We ran derived from displacements and Berry phases for the dielectric response (r²SCAN+U) on α-MoMnO4 and found that its mean polar phonon frequency is 214 cm-1.